DFT results

| Formula | Symmetry | Case | Functional | Remark | Migration barrier for diffusion in three dimensions (without zero-point energy) [eV] | Migration barrier for diffusion in three dimensions (with zero-point energy from r2SCAN) [eV] |
|---|---|---|---|---|---|---|
| Nb<sub>4</sub>N<sub>3</sub> | I4/mmm | B interstitial migration, path involves N kick-out, forming B_N | RPBE on rescaled r²SCAN geometries | not checked against measurements; a lower path may have been missed | 4.52 | 4.49 |